{"compound": "copper dialuminide", "space_group": "#140", "system": "K diffusing by the vacancy mechanism, on Al's site, paired with a vacancy of Al", "method": "DFT-r2SCAN", "K magnetic moment in the lowest-energy configuration [Bohr magnetons]": 0, "defect relaxation volume in the ground state [Å3]": 7.8, "closest K-Al contact in the lowest-energy structure [Å]": 2.95, "closest K-Cu contact in the lowest-energy structure [Å]": 3.24}